First-principles data

## Ba4In6O13 (space group Iba2), O 1s core level, reference: IrO2, in space group 136
DFT (r2SCAN) results
BE relative to the VBM: 528.58 eV
XPS binding energy shift: -1.42 eV
ΔBE (initial-state contribution): -2.67 eV
BE shift due to core-hole screening: 1.24 eV

## chalcopyrite copper aluminium diselenide, Cu 2p3/2 core-level photoemission
hybrid DFT (HSE06) results
BE relative to the VBM: 929.50 eV